Computed values

When Y2NiP (P21/m) is calculated with r²SCAN, the total magnetic moment per atom is 0.00 μ_B/atom.

When Cd_Ba in barium cadmium tantalate (Ba3CdTa2O9) (P-3m1) (Wyckoff 1a (0, 0, 0), at the chemical potential limit that most favors the defect) is calculated with r2SCAN with HSE06 band edges, the defect formation energy ΔHD,q (q = +1, EF = EV) is 0.31 eV.